- ZnInGaO₄ (IGZO) (No. 160), Sb-for-In substitution, ordered model, charge +2, no free-carrier scattering, 1e20 defects/cm³, averaged over directions: PBEsol (partly with r2SCAN force constants) + T-matrix and Boltzmann transport (remark: the same calculation in r2SCAN missed its lab check on dopants that give free carriers; the defect's scattering is probably a little low; the real, disordered material conducts heat much less well; probably a little high, from the phonon mesh) reduction of the lattice thermal conductivity at 300 K 8.8 %, added thermal resistivity at 300 K 4.2 m K/kW
- (0001)-oriented SiO₂ in the α-quartz phase with an uncovered, siloxane-bridged surface, reaction H2O → OH* + H* (dissociative adsorption), 1.44 nm² cell: r2SCAN+rVV10 (remark: one edge is a state of the slab's back) highest occupied level of the slab (before the step, relative to vacuum) -8.78 eV, lowest unoccupied level of the slab (before the step, relative to vacuum) -2.26 eV